DFT results

Calculations on monoclinic Fe<sub>6</sub>GeNi (C2/m, monoclinic) with r²SCAN yield a computed band gap of 0.00 eV.
Calculations on Cs2LiPuBr6 (P-3m1) with HSE06 yield a computed band gap of 3.53 eV.